Task: estimate the DFT-HSE06 result for C-on-Si substitution near the interface of a nitrided SiO₂ layer on 4H-SiC(112̄0) (0.9 Å into the 4H-SiC from interface 1, at a site bonded to 1 C + 2 N + 1 O) (remark: one site in one model; one charge is only metastable; this method missed its lab check).
Answer: optical charge-transition level from charge +2 to +1, relative to the 4H-SiC VBM -0.11 eV, structural relaxation energy after vertical charging, q = +2 to q = +1 0.32 eV and 1D configuration coordinate offset ΔQ, charge states +2/+1 1.0 amu^½ Å

Q: What does DFT-HSE06 give for a vacancy on the C site near the Al₂O₃-on-4H-SiC(0001) interface (1.4 Å into the 4H-SiC from interface 1, the Si face, (0001), of 4H-SiC against Al2O3, at a site bonded to 4 Si) (remark: one site in one model; a metastable level; the defect moves or rebonds away from this site; this method missed its lab check)?
A: The optical charge-transition level from charge +2 to +1, relative to the 4H-SiC VBM is 2.83 eV, the structural relaxation energy after vertical charging, q = +2 to q = +1 is 0.71 eV, the optical charge-transition level from charge +1 to +2, relative to the 4H-SiC VBM is 1.40 eV, the structural relaxation energy after vertical charging, q = +1 to q = +2 is 0.72 eV and the 1D configuration coordinate offset ΔQ, charge states +2/+1 is 2.3 amu^½ Å.